rigid-ion Morse (force field) run on SrZn2O3 (Immm) (remark: without LO-TO splitting) finished: top zone-centre optical mode = 643 1/cm
PBEsol run on MgSe (P42/mnm), under +1.12% shear between [001] and [110] finished: strain energy Es = 0.133 meV atom⁻¹, shearing stress = 0.139 GPa
r2SCAN run on Li2InAlSeS3 (P1) finished: static dielectric constant κ = 7.3
HSE06 run on LaAg2GeSi (I4mm) finished: wavenumber of the lowest-lying optical phonon at the Brillouin zone centre (negative if imaginary) = 87.59 1/cm
PBEsol run on SrLaAuS3 (Cmcm) finished: conduction-band effective mass = 0.26 m_0
evGW@r2SCAN run on Y2WN4 (Fddd), in the La2WN4 lattice finished: calculated bandgap energy = 2.38 eV
PBEsol run on Ni2VPO7 (Cm) finished: magnetic moment per atom = 0.36 μ_B/atom
LDA run on SnPb3S3Se (R3m) finished: atomic volume = 24.8 Å³ per atom
HSE06 run on In2GaAlAsSb3 (Cm) finished: atomic volume = 30.2 Å³ per atom
optB88-vdW run on Mo3In (P4/mmm) finished: bulk elastic modulus = 164 GPa
WC run on Ga3BN4 (P-43m) (remark: doubtful: it includes the strain energy of another functional's geometry) finished: alloy formation enthalpy from the F-43m parent compounds BN and GaN = 194.2 meV atom⁻¹
HSEsol run on HfTiInAl (P4mm) finished: atomic volume = 18.3 Å³ per atom
r2SCAN+rVV10 run on Ca2PtAuN (P4/mmm) finished: atomic volume = 18.9 Å³ per atom
r2SCAN+rVV10 run on Mg2CoZn2Cd (C2/m) finished: calculated bandgap energy = 0.00 eV
r2SCAN run on Cd3ZnS3Se (P3m1) (remark: without LO-TO splitting) finished: top zone-centre optical mode = 322 1/cm
PBEsol run on Zn2Cd2SeS3 (P1) finished: wavenumber of the lowest-lying optical phonon at the Brillouin zone centre (negative if imaginary) = 46.22 1/cm
PBEsol+DMFT run on Nb2Pd (I4/mcm), -2.4% biaxial strain parallel to (001) finished: max. long-lived d moment (PM state) = 0.165 μ_B, largest instantaneous d-shell magnetic moment = 1.766 μ_B, ratio of the quasiparticle effective mass to the band mass = 1.143
PET-OMAD-S (machine-learned potential) run on Pb3S2Se (Cmcm) finished: atomic volume = 26.6 Å³ per atom
LDA run on VSeBr (P21/m) finished: magnetic moment per atom = 0.67 μ_B/atom
PBEsol run on ordered Mg0.75Hg0.25Te (Pm) finished: conduction-band effective mass = 0.12 m_0
HSE06 run on Pb2CdS3 (P-3m1) finished: calculated bandgap energy = 1.33 eV
PBEsol run on ReRuRhGe (F-43m) finished: formation energy = 0.31 eV/atom
PET-OMAD-S (machine-learned potential) run on InGa2Al3As4Sb2 (Cm), +3% uniaxial strain along [100] (remark: without LO-TO splitting) finished: top zone-centre optical mode = 338 1/cm
rev-vdW-DF2 run on Li2TiCl6 (R-3) finished: Voigt–Reuss–Hill shear modulus = 12.07 GPa, Young's modulus (Voigt–Reuss–Hill average) = 30.06 GPa, elastic constant C11 = 51.44 GPa, elastic constant C12 = 14.00 GPa, elastic constant C13 = 6.44 GPa